Calculated properties

compound	space group	method	slope of the VB edge energy vs. temperature at T = 300 K in a fixed cell [meV/K]	VBM ZPR (fixed lattice) [meV]	valence band edge shift at 300 K (fixed lattice) [meV]
niobium dioxide (NbO₂)	No. 14	r2SCAN	0.23	125	158
alarsite (aluminum arsenate)	-	r2SCAN	0.60	436	548